crystal  symmetry  system  functional  remark  electron affinity χ [eV]
AgZnGaS₃(010)  Cm  5.7 Å thick film  DFT (LDA)  -  4.22
Ca₂PbBr₆  C2/m  2D form, thickness 1 layer  rVV10  -  3.64
TiSnPt₂Se₈  Cm  2D form, 3 layers thick  r2SCAN+D3(BJ)  doubtful: the reference from which the result counts may be unsound  5.00
MgPbSnSe3  P3m1  (11-20) surface, 4.1 Å film  DFT (r2SCAN)  -  3.00
hexagonal BaBr₂(101̄0)  P6̄2m  21.9 Å thick film  DFT (r2SCAN)  -  2.49
CsHg₂InSe₄(001)  I222  13.8 Å thick film  hybrid DFT (HSE06)  -  3.69
MgBeCd₂Te₄(010)  Cm  11.0 Å thick film  DFT (PBEsol)  -  3.57
YAsO(100)  Imm2  3.9 Å thick film  SG4  -  3.52